* CdHgTe2 in R3m, +4.5% uniaxial strain along [0001], other dimensions held: PBE E_strain 12.95 meV/atom, uniaxial stress σ (positive in tension) 2.414 GPa
* Cd6S5Se in P3m1, +0.8% equibiaxial strain in (10-10): optB88-vdW E_strain 0.698 meV/atom, average of the two in-plane principal stresses (tension taken as positive) 0.541 GPa
* ordered ZnS0.75Se0.25 in P3m1, +2% equibiaxial strain in (0001): Stillinger-Weber (force field) E_strain 6.447 meV/atom, average of the two in-plane principal stresses (tension taken as positive) 2.549 GPa
* Ca2NH in P-3m1, +4.5% shear strain between [11-20] and [1-100]: PW91 E_strain 4.783 meV/atom, shear stress 2.069 GPa
* Ti3MoSi4 in Pm, +2% uniaxial strain along [010]: PET-MAD-S 1.6 (machine-learned potential) E_strain 2.864 meV/atom, uniaxial stress σ (positive in tension) 3.199 GPa
* InGa2SbBi2 in P3m1, +1.5% biaxial strain parallel to (0001), zero out-of-plane strain: PET-OMAD-S (machine-learned potential) E_strain 4.209 meV/atom, average of the two in-plane principal stresses (tension taken as positive) 1.344 GPa
* In2AlP2Sb in Imm2, +1.5% equibiaxial strain in (100): PBE E_strain 4.120 meV/atom, average of the two in-plane principal stresses (tension taken as positive) 1.584 GPa
* In3GaSe3S, sheet, +1.5% biaxial strain in its plane: PBEsol E_strain 3.213 meV/atom, mean in-plane stress (σxx + σyy)/2 (negative in compression) 1.071 N/m
* ordered SrHf0.5Ti0.5O3 in Pmm2, under +1.2% shear between [001] and [010]: PBEsol E_strain 0.452 meV/atom, shear stress 0.943 GPa
* ordered Sn1.5Ge0.5SiN4 in Imm2, under +2.25% shear between [001] and [010]: MACE-MPA-0+D3(BJ) (machine-learned potential) E_strain 2.446 meV/atom, shear stress 3.173 GPa
* MoSiC2 in P3m1, +4.5% equibiaxial strain in (11-20): PET-MAD-S 1.6 (machine-learned potential) E_strain 62.92 meV/atom, average of the two in-plane principal stresses (tension taken as positive) 19.03 GPa
* Ta3Mo3N4 in P4mm, +1% uniaxial deformation along [110], cell otherwise fixed: SevenNet-0 (machine-learned potential) E_strain 1.713 meV/atom, uniaxial stress σ (positive in tension) 4.602 GPa
* ScInAlN3 in P3m1, +1% biaxial strain parallel to (0001), zero out-of-plane strain: PBEsol E_strain 3.316 meV/atom, average of the two in-plane principal stresses (tension taken as positive) 5.148 GPa
* BiSbSe3, sheet, +0.75% biaxial strain in its plane: LDA E_strain 0.736 meV/atom, mean in-plane stress (σxx + σyy)/2 (negative in compression) 0.681 N/m
* Sn3ZnO4 in Pmm2, -2.25% equibiaxial strain in (001): PBE+D3(BJ) E_strain 9.165 meV/atom, average of the two in-plane principal stresses (tension taken as positive) -3.669 GPa
* willemite-II Si3N4, +3% equibiaxial strain in (111): BLYP E_strain 30.26 meV/atom, average of the two in-plane principal stresses (tension taken as positive) 15.15 GPa
* L12 LaPd3 in Pm-3m, -3% biaxial strain in the (001) plane, other dimensions held: PET-MAD-S 1.6 (machine-learned potential) E_strain 27.55 meV/atom, average of the two in-plane principal stresses (tension taken as positive) -8.606 GPa
* 1T-HfSe2, -3% equibiaxial strain in (0001): rev-vdW-DF2 E_strain 21.47 meV/atom, average of the two in-plane principal stresses (tension taken as positive) -4.768 GPa
* ordered Mg0.5Cd0.5S0.75Se0.25 in Cmmm, +2% equibiaxial strain in (010): PBEsol+D3(BJ) E_strain 8.404 meV/atom, average of the two in-plane principal stresses (tension taken as positive) 3.373 GPa
* hexagonal Gd2O3 in P-3m1, -1.5% uniaxial strain along [1-100]: rigid-ion Morse (force field) E_strain -1.234 meV/atom, uniaxial stress σ (positive in tension) 1.549 GPa
* Hf3S2Se3Te in P3m1, +2.4% biaxial strain in the (0001) plane: r2SCAN+D3(BJ) E_strain 12.07 meV/atom, average of the two in-plane principal stresses (tension taken as positive) 3.161 GPa
* ordered Sc0.5In0.5N in Pmm2, +1.5% biaxial strain parallel to (001), zero out-of-plane strain: MACE-MPA-0 (machine-learned potential) E_strain 7.130 meV/atom, average of the two in-plane principal stresses (tension taken as positive) 6.012 GPa
* Cs3ZnCl5 in I4/mcm, +1.5% uniaxial strain along [100]: PBEsol E_strain 0.224 meV/atom, uniaxial stress σ (positive in tension) 0.188 GPa
* ordered In0.8Al0.2P0.2As0.8 in Cm, -3% biaxial strain parallel to (010), zero out-of-plane strain: PET-OMAD-S (machine-learned potential) E_strain 21.96 meV/atom, average of the two in-plane principal stresses (tension taken as positive) -4.716 GPa